We ran r2SCAN+rVV10 on the band of the C-O stretch of CO bonded to Ru (the higher in wavenumber of 2 such; one mode per cell) at the reacting site after the step Ru(chd)(CO)3 → Ru(chd)(CO)2* + CO (chd = 1,3-cyclohexadiene) on hydroxylated α-Al₂O₃(0001) (15.3 bridging OH/nm²) (cell covering 1.4 square nanometres) (remark: not checked against measurements; the product may have lower forms) and found that its per-cell infrared absorption intensity for light polarized normal to the surface is 0.7 km/mol.
We ran HSE06 ΔSCF on r2SCAN+rVV10 geometries on a Hf atom (bonded to 4 N, and to O of the surface) of intact adsorbed Hf(NMe2)4 on AlN(101̄0) slab with each top Al terminated by a single OH and each top N by a single H (at a coverage of 1.08/nm²) (remark: not checked against measurements; the surface is metastable, as it has a lower form; at best metastable, as a reacted form is lower; less sure for a transition metal in a compound) and found that its change in hafnium 4f7/2 binding energy from Hf bound to 4 N in tetrakis(dimethylamino)hafnium gas is -0.75 eV.
We ran r2SCAN+rVV10 with HSE06 band edges on Ca replacing Ge (CaGe) in cristobalite-like germanium diselenide in I4̄2d, no. 122 (best-case growth conditions for incorporation, μ_Ca = -4.65 eV and μ_Ge = -0.9 eV with the elemental standard states as zero) (remark: not converged with the cell's size; not checked against measurements) and found that its formation energy at the VBM for charge state 0 is 2.42 eV, its formation energy at the VBM for charge state -2 is 4.69 eV and its midgap formation energy is 2.32 eV.
We ran PBEsol on HSE06 geometries on N on Ga's site in wurtzite GaN in P63mc (charge -2, spin 1, about C1 symmetry, nucleus: Ga with 4 N at 1.91 to 1.95 Å, 4.51 Å from the atom with the most spin) (remark: the state is in doubt; the ground state is unsure) and found that its ⁶⁹Ga quadrupolar coupling constant C_Q is 8.08 MHz and its net unpaired spin inside the atomic Voronoi polyhedron is 0.004 electrons.
We ran RPBE on r2SCAN geometries on amorphous Ru₅₀Ti₅₀ with one added Ge atom (starting positions at the largest voids, after relaxation, mean over sites) (remark: the same calculation in r2SCAN missed its lab check; a learned potential made the glass; single hops understate the barrier to diffusion) and found that its smallest single-jump activation barrier is 0.98 eV.
When HNMe2 adsorbed on InP(100)-(2×2), ending in P dimers with one H each (non-dissociative adsorption, θ = 0.72 nm⁻²) is calculated with r2SCAN+rVV10, the net QTAIM charge of the adsorbate is 0.05 e and the adsorbate-induced shift of the vacuum level is -0.45 eV.
We ran DFT (PBEsol) on a cluster of 3 Ta atoms on a MoSe₂ monolayer (adsorbed without reacting with the surface) (remark: the same calculation in r2SCAN+rVV10 missed its lab check; rests on an intact structure that is metastable against reacting with the surface) and found that its E_upright/heaped − E_flat is 1.26 eV.
When a short-circuited Mo(110)/wurtzite Al₀.₆₇Sc₀.₃₃N(0001)/Mo(110) capacitor (8 cation planes thick, ordered alloy with zigzag chains of the rarer cation, bcc Mo strained to fit the film, single domain, with 1/3 O added for each outermost cation at its top interface, polarized away from the top interface, at the interface that the polarization points toward) is calculated with r2SCAN+rVV10 (remark: not checked against measurements; an interface reacted), the distance between the film's outermost cation plane and the first electrode plane is 2.59 Å, the buckling of the first electrode layer is 0.46 Å, the electrode Bader charge (half nearest the interface) is -3.19 e/nm², the avg. Bader charge, outermost film N is -2.21 e and the greatest out-of-plane protrusion of the film's N atoms past its interfacial cation layer is -0.32 Å.
When the reaction CH2CH(CH3)2* → H* + CH2C(CH3)2(g) (β-hydride elimination; the group's β H atom goes to a surface Ge atom that is two bonds from its site) at the two atoms of one dimer (Ge-CH2CH(CH3)2 and Ge-H) on otherwise uncovered germanium (001) surface with 2×1 periodicity (cell cross-section 2.56 nm² parallel to the surface) is calculated with r2SCAN+rVV10, the formed H-Ge bond length in the final state (FS) is 1.55 Å.
We ran r2SCAN+rVV10 on SiH₃ on the fully Si–H terminated Si(111) surface (non-dissociative adsorption, θ = 0.87 nm⁻²) (remark: not checked against measurements; at best metastable, as a reacted form is lower in r2SCAN+rVV10) and found that its E_ads (negative for stable adsorption) is -0.21 eV.
When the recoil ejection of HCl from the surface of α-quartz SiO₂(0001) with 9.7 nm⁻² of geminal silanols and 4.2 nm⁻² of added HCl (kick to the intact HCl along the outward normal, no covalent anchoring, H sitting 0.93 Å lower than the highest atom, cell area 1.44 nm², 0 K) is calculated with HSE06 on r2SCAN geometries (remark: not checked against measurements), the energy cost of removing a neutral HCl group with both fragment and surface held rigid is 0.21 eV.
When Ni_i in a-C:H with 36 at.% H (q = 0, mean over supercells) is calculated with HSE06 on r2SCAN geometries (remark: not checked against measurements; the glass is a bond-switching model; charge or spin leaves the guest in some cells; an electronic state is unsure; a lower path may be missing), the overall barrier to travel 10 Å from the most stable position is 2.54 eV.